According to the study of adsorption in HSE06 (starting from r2SCAN's structures), a (0001)-oriented 1T-ZrS2 surface (slab: large) (remark: at this coverage) has an adsorption energy E_ads of H at the HSE06 level of 0.94 eV and a difference in adsorption energies (H minus N) at the HSE06 level of -0.89 eV. At the the study of adsorption in HSE06 (starting from r2SCAN+rVV10's structures) level, a (110)-oriented Ba2SnS4 surface (space group #14) shows an adsorption energy E_ads of H at the HSE06 level of 0.78 eV.